DFT results

According to r²SCAN, Cu-for-W substitution at the (114)[11̄0] symmetric tilt grain boundary in WSi₂ with the C11b structure (most compressed W substitutional site, solute coverage 1/0.82 nm⁻²) (remark: not checked against measurements) has an E_seg relative to a substitutional site in bulk WSi₂ (negative if bound) of -0.13 eV. According to r²SCAN, Ru on the W site at the tetragonal WSi₂(110)/Si-terminated 3C-SiC(111) coincidence interface (substituting on the most open W site, one solute atom per 0.71 nm², matched at 4:9 surface cells, rotated by 0.2°, SiC strained by -1.7% and -2.5%) (remark: not checked against measurements; an idealized interface, with no sites tried inside the SiC) has an E_seg relative to a substitutional site in bulk WSi₂ (negative if bound) of -1.69 eV. According to r²SCAN, B substituting for Si at the coincidence interface of tetragonal WSi₂(110) with Ta-terminated WC-type TaN(0001) (substituting on the most open Si site, one solute atom per 0.71 nm², matched at 4:9 surface cells, rotated by 0.2°, TaN strained by 3.1% and 2.3%) (remark: not checked against measurements; an idealized interface, with no sites tried inside the TaN; the solute relaxes over 1 Å off that site) has an E_seg relative to a substitutional site in bulk WSi₂ (negative if bound) of -0.52 eV.